Computed values

compound & space group & system & theory & result \\
\hline
Y$_{2}$Ni$_{4}$AlGe$_{3}$ & P$\bar{4}$m2 & uniaxial [100] strain of +3%, laterally clamped & PBEsol & DOS within ~0.2 eV of E$_{F}$ 0.617 states/eV per atom; elastic strain energy 8.890 meV per atom; uniaxial tensile stress (negative in compression) 5.939 GPa \\
Ni$_{5}$Au$_{2}$Sn & I4/mmm & - & HSE06 & formation energy from the elements 0.02 eV/atom \\
C$_{34}$H$_{30}$N$_{4}$S$_{2}$ & P$\bar{1}$ & at 2 gigapascals & SCC-DFTB+LJ (tight binding) & calculated energy gap 0.80 eV \\
Ge2S3 & R-3 & - & rev-vdW-DF2 & calculated energy gap 0.20 eV \\
Pt$_{6}$GeSi$_{2}$ & Fmmm & - & PET-OMAD-S (machine-learned potential) & V/N 15.6 Å^3/atom \\
Ga$_{3}$Se$_{2}$S & P3m1 & at 3 gigapascals & rev-vdW-DF2 & second-order elastic constant C$_{33}$ 74.99 GPa; second-order elastic constant C$_{44}$ 21.27 GPa; Poisson's ratio (Hill) 0.267 \\
C$_{4}$H$_{3}$OsO$_{4}$P & Cc & - & M06-2X & calculated minimum direct band gap 6.966 eV \\
Y$_{5}$CoLi$_{4}$ & P4/mmm & - & PBEsol+DMFT & largest screened d-shell local moment in the paramagnetic phase 0.646 μB; maximum instantaneous local moment of a d shell 1.546 μB; mass enhancement m*/m 1.246 \\